Simulation summary

[r2SCAN+rVV10] otherwise H-passivated Ge(110) surface, reaction BCl3(g) → BCl2* + Cl* (dissociative adsorption) at two bonded surface atoms (bare Ge and bare Ge), 1.36 nm² cell: TS distance between the B and Ge atoms that become bonded = 2.97 Å, TS distance between the Cl and Ge atoms that become bonded = 4.09 Å, TS bond length of the B–Cl bond that is cleaved = 1.76 Å, lower bound on ν‡ (imaginary mode, absolute value) = 43 cm⁻¹